{"compound": "KNaF2", "space_group": "R-3m", "system": "+4.5% shear strain between [11-20] and [0001]", "method": "vdW-DF-cx", "calculated band gap [eV]": 6.16}
{"compound": "tantalum nitride", "space_group": "P6̄2m", "system": "[0001] axis strained uniaxially by +1.6%", "method": "DFT-PBEsol", "density of states within about 0.2 eV of the Fermi level [states/eV per atom]": 0.099, "energy relative to the unstrained cell [meV/atom]": 5.269, "uniaxial stress, positive in tension [GPa]": 9.536}
{"compound": "CSi2", "space_group": "P-3m1", "system": "-0.75% uniaxial strain along [11-20]", "method": "DFT-PBEsol", "density of states within about 0.2 eV of the Fermi level [states/eV per atom]": 0.226, "energy relative to the unstrained cell [meV/atom]": 0.301, "uniaxial stress, positive in tension [GPa]": -0.977}
{"compound": "WTa₃O₈", "space_group": "Cmmm", "method": "DFT-PBE", "lattice constant a [Å]": 7.049, "lattice constant b [Å]": 7.084, "lattice constant c [Å]": 5.694, "density [g/cm³]": 9.983, "mean distance to the nearest neighbour [Å]": 2.017, "shortest distance from Ta to its first shell of neighbours [Å]": 2.024}
{"compound": "Ruddlesden–Popper Sr₃Co₂O₅Cl₂", "system": "[110] axis strained uniaxially by -1.5%", "method": "PBE+D3(BJ)", "remark": "doubtful", "net moment [μB per atom]": 0.25}
{"compound": "AuZn₃", "space_group": "Pm3̄m", "method": "DFT-PBEsol", "lowest optical phonon at the zone centre (negative if imaginary) [cm⁻¹]": 81.34}
{"compound": "AsSbSe₃", "space_group": "R3m", "method": "PBE+D3(BJ)", "energy of formation [eV per atom]": -0.19}
{"compound": "SnGe", "space_group": "P2", "method": "LAK", "remark": "doubtful: it includes the strain energy of another functional's geometry", "energy of formation [eV per atom]": 0.46}
{"compound": "YScN₂", "space_group": "C2/m", "system": "biaxial ε∥ = +1%, (001) plane", "method": "PET-MAD-S 1.6+D3(BJ) (machine-learned potential)", "volume [Å³ per atom]": 13.1}
{"compound": "HgInO₂", "space_group": "P6₃/mmc", "method": "DFT (r2SCAN)", "density of states within about 0.2 eV of the Fermi level [states/eV per atom]": 0.351}
{"compound": "Au₅Bi", "space_group": "R32", "method": "DFT-PBE", "energy of formation [eV per atom]": 0.04}
{"compound": "magnesium orthogermanate", "space_group": "P3̄m1", "method": "DFT-PBE", "shear modulus (Hill average) [GPa]": 59.10, "Young's modulus (Hill average) [GPa]": 149.8, "elastic constant C11 [GPa]": 160.8, "elastic constant C12 [GPa]": 70.74, "elastic constant C13 [GPa]": 55.04, "measured": "Mg2GeO4 (spinel, Fd-3m): shear modulus = 110 GPa (single crystal, 298 K)"}
{"compound": "NbMoS₄", "system": "two-dimensional structure, +1% equibiaxial in-plane strain", "method": "DFT-PBE", "density of states within about 0.2 eV of the Fermi level [states/eV per atom]": 0.459, "energy relative to the unstrained cell [meV/atom]": 2.437, "mean in-plane stress, positive in tension [N/m]": 1.406}
{"compound": "LiCo5O8", "space_group": "Pmna", "method": "PBE+U", "volume [Å³ per atom]": 9.4}
{"compound": "Ge₁₃Si", "space_group": "R3m", "system": "biaxial ε∥ = +3%, (101̄0) plane", "method": "DFT (r2SCAN)", "lattice constant c [Å]": 70.58, "density [g/cm³]": 4.870, "mean distance to the nearest neighbour [Å]": 2.461, "shortest distance from Si to its first shell of neighbours [Å]": 2.441, "longest distance from Si to its first shell of neighbours [Å]": 2.477, "strain normal to the (10-10) plane [%]": -1.243}
{"compound": "Pb₃GeSn₂", "space_group": "Imm2", "method": "DFT (r2SCAN)", "density of states within about 0.2 eV of the Fermi level [states/eV per atom]": 0.165}
{"compound": "CuZn₂ScS₄", "space_group": "I4̄2m", "method": "DFT-PBEsol", "density [g/cm³]": 3.849, "mean distance to the nearest neighbour [Å]": 2.320, "lattice constant a [Å]": 5.341, "lattice constant c [Å]": 11.12, "mean distance from the Sc site to its 4 nearest neighbours [Å]": 2.438}
{"compound": "WSSe", "space_group": "P6̄m2", "method": "DFT (LDA)", "volume [Å³ per atom]": 18.3}
{"compound": "InGaAl₂N₄", "space_group": "Pm", "system": "biaxial ε∥ = +1.5%, (010) plane", "method": "SevenNet-0 (machine-learned potential)", "volume [Å³ per atom]": 12.4}
{"compound": "InAg₇O₄", "space_group": "R3̄m", "method": "DFT (r2SCAN)", "hole mass (harmonic mean over directions) [m_e]": 0.359}
{"compound": "K₃Cl₂Br", "space_group": "I4/mmm", "method": "DFT-PBEsol", "energy of formation [eV per atom]": -1.95}
{"compound": "osbornite (titanium nitride)", "system": "[001] axis strained uniaxially by +1.5%", "method": "revPBE", "density of states within about 0.2 eV of the Fermi level [states/eV per atom]": 0.412, "mean Fermi velocity [10⁵ m/s]": 7.171}
{"compound": "BeS₂", "space_group": "Cccm", "system": "biaxial ε∥ = +1.5%, (001) plane", "method": "SCAN", "volume [Å³ per atom]": 21.2}
{"compound": "Ag₄Cu₃Al", "space_group": "Pmm2", "system": "+3% biaxial strain in (100), no Poisson relaxation", "method": "EAM (force field)", "energy relative to the unstrained cell [meV/atom]": 21.07, "mean in-plane stress, positive in tension [GPa]": 6.875}